First-principles data

r²SCAN+rVV10 and PBEsol+U run on Cu2MnSiTe4 [I-42m] finished: largest shear thickness coupling k2 = 0.1 %, largest clamped film e31f = 0.05 C/m², largest harvesting figure = 0.02 GPa